Computed values

* CoCu (space group Pmmn), (001) slab, 20.1 Å thin film: PET-OMat-S (machine-learned potential) E_surf 1.80 J/m²